First-principles data

Calculations on CaPtCd (Pnma) with DFT-r2SCAN yield a density ρ of 8.72 g/cm³, an energy above the convex hull of competing phases of -19 meV per atom, a cohesive energy per atom of 3.74 eV atom⁻¹ and a N(E$_{F}$) of 0.34 per eV per atom.
With DFT-HSE06, we obtain for SrGe$_{4}$O$_{9}$ (P321, no. 150) a calculated electronic band gap of 5.21 eV.
With DD-r²SCANH with spin-orbit coupling, we obtain for Mg3Te2Se (Cmc21) an E$_{g}$^dir − E$_{g}$ (DD-r2SCANH) of 0.00 eV.
Calculations on Ga$_{4}$Sm$_{3}$ (Immm, no. 71) with DFT-r2SCAN yield a density ρ of 7.27 g/cm³, an energy above the convex hull of competing phases of -2 meV per atom and a N(E$_{F}$) of 0.48 per eV per atom.